Computed values

compound; system; theory; E_vac − E_CBM [eV]
Hf1 O2; (100)-oriented film, thickness ~9 Å, Ti replacing the outermost Hf atoms; DFT-LDA; 4.58
1T-HfSe2; nanosheet, number of layers: 2; PBE+D3(BJ); 5.02